Calculated properties

an extra Br atom in amorphous Ti35Si22N43, in one cell, at the highest saddle of the easiest endless path, with nearby atoms Ti 2.40, Ti 2.42, Ti 2.44, N 2.57, Ti 2.59, N 2.71, Ti 2.74 Å away by r2SCAN (remark: a learned potential made the glass) => net Bader charge of the bromine atom -0.65 e, approximate volume change per added Br atom 25.8 Å3, Br-induced change in total cell magnetization -2.04 μB, largest displacement magnitude among host atoms (on Ti) 1.21 Å
tantalum nitride TaN [P-6m2], Br diffusing interstitially, stable site: Br on an N site with the N kicked out, topmost saddle for [001] hopping, Br surrounded by 3 N and 6 Ta by r2SCAN => Br Bader charge -0.71 e, Br Bader volume 12.8 Å3
OsAl intermetallic [Pm-3m], Br diffusing interstitially, rate-limiting transition state for 3D diffusion, Br with 3 Al and 2 Os neighbors by r2SCAN => Br Bader charge -0.89 e, Br Bader volume 16.3 Å3
titanium aluminum nitride TiAlN2 [I41/amd], V_N–Br complex, Br adjacent to 3 Al, 3 Ti, 10 N by r2SCAN => Br Bader charge -0.96 e, Br Bader volume 17.3 Å3
nickel silicide Ni3Si [Pm-3m], V_Si–Br complex, Br coordinated by 12 Ni by r2SCAN => Br Bader charge -0.38 e, Br Bader volume 15.1 Å3
hydroxyl-covered hexagonal La2O3(0001) bearing 10.0 OH groups per square nanometer, Br atom (bonded to 2 La of the surface; accepting 2 H bonds from O) of reacted HBr (split into Br (on La) and H (on O)), adsorbed at an areal density of 0.83/nm² by r2SCAN on r2SCAN+rVV10 geometries (remark: one of several forms of this termination; the surface is metastable, as it has a lower form; other products may be lower; a little less sure, as it converged slowly) => Bader charge on core-ionised Br, counting the hole's positive charge 0.02 e, number of electrons gained by the adsorbate on core-hole formation from Bader analysis, which overestimates the charge transfer 0.20
AlN(10-10) with one OH adsorbed at each top-layer Al site and one H at each top-layer N site, Br atom (no bond to the surface; accepting 2 H bonds from N, accepting 2 H bonds from O) of reacted HBr (split into Br (with no bond to the surface) and H (on O)), adsorbed at an areal density of 1.08/nm² by r2SCAN on r2SCAN+rVV10 geometries (remark: the surface is metastable, as it has a lower form; other products may be lower) => Bader atomic charge q(Br) in the electronic ground state -0.71 e, Bader charge on core-ionised Br, counting the hole's positive charge 0.07 e, number of electrons gained by the adsorbate on core-hole formation from Bader analysis, which overestimates the charge transfer 0.21